First-principles data

Experiment gives YNi2B2C (I4/mmm) a Debye temperature of 525 K (300 K, from elastic constants, RVS). With MS2, we obtain for YNi2B2C in I4/mmm a longitudinal wave velocity v_l of 7.01 km/s, a transverse speed of sound of 3.69 km/s and a Debye temperature of 552 K.
Measurements on CdSe (α, P63mc) find a formation enthalpy of -147.7 kJ/mol, or -0.7654 eV/atom (298.15 K, second-law evaluation, Knudsen effusion vapour pressure). With vdW-DF-cx, we obtain for zinc-blende CdSe in F-43m a formation energy from the elements of -0.54 eV atom⁻¹.
With r2SCAN0, we obtain for MoI2 (molybdenum diiodide) in Cmce, no. 64 a computed E_g^dir of 3.51 eV.
Experiment gives SbI3 (R-3) a = 7.485, c = 20.93 Å (trigonal (red), AsI3 type, 298 K, X-ray powder diffraction). Calculations on rhombohedral antimony triiodide with OFR2 yield a unit-cell edge length a of 7.417 angstrom and a unit-cell parameter c of 20.790 angstrom.